First-principles data

When Be₂SnGeP₄ in I4̄ is calculated with DFT-PBEsol, the B_0 is 83 GPa. We ran DFT-PBEsol on Lu₂Pt₂Ga in C2/m and found that its D(E) averaged from about 0.4 eV below to about 0.4 eV above E_F is 0.598 states/eV per atom and its ω_max(Γ) of the simulation cell is 228.3 cm⁻¹.